tetragonal Zr2ScMgC [P4/mmm], magnesium-site manganese, 1 in 8 by HSE06 => substitution energy 0.12 eV
tetragonal Sn3Mg4Ba2Sb [P-4m2], antimony-site bismuth, 1 in 4 by PBEsol => substitution energy 0.19 eV
chalcopyrite silver thioaluminate [I-42d], silver-site scandium, 1 in 8 by PBEsol => substitution energy -0.16 eV
trigonal ordered ZnSe0.375Te0.625 [P3m1], tellurium-site antimony (site 5 of 5), 1 in 15 by vdW-DF2 (remark: doubtful: it includes the strain energy of another functional's geometry) => substitution energy 1.35 eV
orthorhombic AlYGeO5 [Pbam], aluminum-site zinc, 1 in 4 by PBEsol => substitution energy 6.20 eV
trigonal WNb5C2N4 [P3m1], nitrogen-site phosphorus (site 4 of 4), 1 in 16 by PBEsol => substitution energy 2.96 eV
cubic Rh6IrSc [Fm-3m], scandium-site zirconium, 1 in 4 by SevenNet-0 (machine-learned potential) => substitution energy -0.49 eV
L12 InPt3 [Pm-3m], platinum-site gold, 1 in 24 by MACE-MPA-0 (machine-learned potential) => substitution energy 0.31 eV
tetragonal GaZn2LiS4 [I-42m], zinc-site cadmium, 1 in 8 by r2SCAN+rVV10+SOC => substitution energy 0.47 eV
chalcopyrite cadmium germanium diarsenide, germanium-site gallium, 1 in 8 by r2SCAN => substitution energy -0.11 eV
Y2BiO2 [I4/mmm], Hf substituting for Bi, 1 in 5 by r2SCAN => substitution energy 2.84 eV
BeGePAs [Cc], C substituting for P, 1 in 8 by r2SCAN => substitution energy 2.55 eV
tetragonal Zn6ScY [P4/mmm], zinc-site mercury (next to 8 Zn), 1 in 24 by r2SCAN-L (remark: doubtful: it includes the strain energy of another functional's geometry) => substitution energy 0.53 eV
Sr3Nb4O12 [Im-3], Hf substituting for Nb, 1 in 8 by PET-MAD-S 1.6 (machine-learned potential) (remark: doubtful) => substitution energy -2.26 eV
tetragonal Cu3Ti5 [P4/mmm], titanium-site magnesium (site 2 of 3), 1 in 20 by r2SCAN+rVV10 => substitution energy 1.03 eV
BaB2PbO6 [R-3], P substituting for O, 1 in 24 by HSE06 => substitution energy 5.46 eV
reidite (ZrSiO4) [I41/a], In substituting for Si, 1 in 10 by r2SCAN => substitution energy 6.57 eV
Au3In3Sb [R-3], Sn substituting for In, 1 in 12 by PBEsol => substitution energy 0.07 eV
monoclinic iridium dinitride [P21/c], nitrogen-site sulfur (site 1 of 2), 1 in 32 by r2SCAN+D3(BJ) => substitution energy 0.53 eV
4Hc-tantalum(IV) selenide, selenium-site iodine (site 2 of 4), 1 in 24 by OFR2 (remark: doubtful: it includes the strain energy of another functional's geometry) => substitution energy 0.17 eV
orthorhombic Sn2BaF5I [Pmma], fluorine-site oxygen (site 3 of 3), 1 in 20 by GAM (remark: doubtful: it includes the strain energy of another functional's geometry) => substitution energy 3.46 eV
hexagonal ZnCaSi [P63/mmc], zinc-site lithium, 1 in 8 by BEEF-vdW => substitution energy 0.32 eV
rhombohedral InCdSbS [R3m], cadmium-site copper, 1 in 7 by r2SCAN+D3(BJ)-ATM+SOC (remark: doubtful) => substitution energy 1.17 eV
orthorhombic RhMg4Ca [Pmma], magnesium-site silver (6-fold site), 1 in 16 by PET-OMat-S (machine-learned potential) => substitution energy 0.06 eV